DFT results

rhombohedral PdTe in R-3m, Se_Te, 1 in 14 by r2SCAN meta-GGA → near-Fermi-level density of states (DOS, window half-width ≈ 0.4 eV) 0.492 states/eV per atom
VW4CrN6 in P3m1, Ni substituting for Cr, 1 in 4 by DFT (PBEsol) (remark: doubtful) → near-Fermi-level density of states (DOS, window half-width ≈ 0.4 eV) 0.478 states/eV per atom, spin polarisation near the Fermi level 5.90 %, net μ_spin per cell 2.078 μ_B, maximum local spin moment 1.588 μ_B
SrLaPt2P2 in P63/mmc, neutral La-on-Pt antisite, 48-atom cell by HSE06 hybrid DFT → near-Fermi-level density of states (DOS, window half-width ≈ 0.4 eV) 0.243 states/eV per atom
hexagonal PdCu6Zn in P-6m2 by r2SCAN+rVV10 → near-Fermi-level density of states (DOS, window half-width ≈ 0.4 eV) 0.315 states/eV per atom
cubic HfZrV4 in F-43m by DFT (PBEsol) → near-Fermi-level density of states (DOS, window half-width ≈ 0.4 eV) 1.809 states/eV per atom
hexagonal RuIr in P-6m2, Ni_Ir (next to 12 Ir), 6.25% Ni by r2SCAN meta-GGA → near-Fermi-level density of states (DOS, window half-width ≈ 0.4 eV) 0.933 states/eV per atom
Pt3PdSe8 in R-3m by optB86b-vdW → near-Fermi-level density of states (DOS, window half-width ≈ 0.4 eV) 0.184 states/eV per atom
cubic PuPt5 in F-43m, Au_Pt (6-fold site), 1 in 20 by DFT (PBEsol) (remark: not the ground state) → near-Fermi-level density of states (DOS, window half-width ≈ 0.4 eV) 1.695 states/eV per atom, spin polarisation near the Fermi level 63.30 %, maximum local spin moment 4.580 μ_B
monoclinic ScPdIn2 in C2/m, Pb_In (12-fold site), 1 in 16 by DFT (PBEsol) → near-Fermi-level density of states (DOS, window half-width ≈ 0.4 eV) 0.567 states/eV per atom
CaAg2GaS4 in I-42m, P substituting for S, 1 in 16 by r2SCAN+D3(BJ) → near-Fermi-level density of states (DOS, window half-width ≈ 0.4 eV) 0.251 states/eV per atom
trigonal Ag2RhBr6 in P-31m by HSE12s → near-Fermi-level density of states (DOS, window half-width ≈ 0.4 eV) 0.727 states/eV per atom
monoclinic Sc6Au5Ga in C2/m by GAM → near-Fermi-level density of states (DOS, window half-width ≈ 0.4 eV) 0.997 states/eV per atom
CaCu2O3 in Pmmn, Sc substituting for Cu, 25% Sc by OFR2 (remark: doubtful) → near-Fermi-level density of states (DOS, window half-width ≈ 0.4 eV) 0.248 states/eV per atom
L12 Au3Cu, Ta_Au, 1 in 24 by r2SCAN meta-GGA → near-Fermi-level density of states (DOS, window half-width ≈ 0.4 eV) 0.369 states/eV per atom
Mg2Au4AgZn in P4/mmm, neutral N interstitial, 32-atom cell by HSE12s → near-Fermi-level density of states (DOS, window half-width ≈ 0.4 eV) 0.218 states/eV per atom
orthorhombic Mo2WPt6Cu2Ni in Amm2 by HSE06 hybrid DFT → near-Fermi-level density of states (DOS, window half-width ≈ 0.4 eV) 0.537 states/eV per atom, ΔH_mix relative to Mo2WPt6Cu3 (Cmmm) and Mo2WPt6Ni3 (Cmmm) 1.116 meV/atom
orthorhombic ScHfZr2 in Pnma, Ta_Zr (site 2 of 2), 1 in 16 by HISS → near-Fermi-level density of states (DOS, window half-width ≈ 0.4 eV) 0.560 states/eV per atom
A15 V3Pd in Pm-3n by SOGGA → near-Fermi-level density of states (DOS, window half-width ≈ 0.4 eV) 1.326 states/eV per atom
NbIr3 in Pm-3m, Al substituting for Nb, 1 in 8 by OFR2 → near-Fermi-level density of states (DOS, window half-width ≈ 0.4 eV) 0.487 states/eV per atom
trigonal Na2MoF6 in P-31m by DFT (PBEsol) → near-Fermi-level density of states (DOS, window half-width ≈ 0.4 eV) 0.463 states/eV per atom, spin polarisation near the Fermi level 100 %, maximum local spin moment 1.658 μ_B
cubic Ca2BiO4 in Fd-3m, Va_Bi (q = 0), 56-atom cell by PBEsol+D3(BJ) → near-Fermi-level density of states (DOS, window half-width ≈ 0.4 eV) 0.246 states/eV per atom
cubic ScCoCuSn in F-43m, Va_Co (q = 0), 32-atom cell by AM05 → near-Fermi-level density of states (DOS, window half-width ≈ 0.4 eV) 0.701 states/eV per atom
hexagonal TaWS2Te2 in P-6m2, P_Te, 1 in 8 by HSE06+D3(BJ) → near-Fermi-level density of states (DOS, window half-width ≈ 0.4 eV) 0.360 states/eV per atom
rhombohedral InCoF6 in R-3, Va_F (q = 0), 32-atom cell by DFT (PBEsol) → near-Fermi-level density of states (DOS, window half-width ≈ 0.4 eV) 0.472 states/eV per atom, spin polarisation near the Fermi level -98.11 %, net μ_spin per cell 15 μ_B, maximum local spin moment 3.034 μ_B